First-principles data

| formula | symmetry | system | functional | remark | result |
|---|---|---|---|---|---|
| BaCa3Te4 | No. 221 | - | GGA-PBEsol | - | static k value 16.1 |
| In2GaAsSb2 | No. 156 | (0001) biaxial strain, ε∥ = +1.5%, ε⊥ = 0 | SevenNet-0+D3(BJ) (machine-learned potential) | without LO-TO splitting | top zone-centre optical mode 194 cm⁻¹ |
| BaSiP2O8 | No. 12 | uniaxial [010] strain of -2% | r2SCAN meta-GGA | - | maximum first-shell Ba–neighbour separation r_max 2.946 angstrom; ⟨ε⊥⟩ 0.811 % |
| PN2Cl5 | P1 | - | PET-MAD-S 1.6+D3(BJ) (machine-learned potential) | - | V/N 26.3 A^3/atom |